Computed values

L12 SnNi$_{3}$
functional: PBEsol+DMFT
highest long-lived on-site d-electron moment in the paramagnetic (PM) phase: 0.090 μB
maximum equal-time d-shell moment: 0.986 μB
quasiparticle mass renormalization: 1.610

Al$_{5}$Co$_{4}$W (space group P4/mmm)
functional: PBEsol+DMFT
highest long-lived on-site d-electron moment in the paramagnetic (PM) phase: 0.236 μB
maximum equal-time d-shell moment: 1.320 μB
quasiparticle mass renormalization: 1.393